DFT results

Mg3Cd3Se5S (P31m) was studied in PBE0@PBE, where its calculated E_gap equals 2.8 eV.
Within PBE, a (100) slab of SnGeSiN4 (ca. 14 Å thick, in the ordered crystal's own setting, outermost Sn sites occupied by Hf) is found to have a calculated E_gap of 0.0 eV.
Within HSE06+D3(BJ)-ATM, the (10-10) surface of In6P3SbAs2 (P31m) (19.2 Å film) is found to have a calculated E_gap of 1.2 eV.
Within r2SCAN+D3(BJ), monoclinic Sn3S2Se4 (Cm, monoclinic) is found to have a calculated E_gap of 0.9 eV.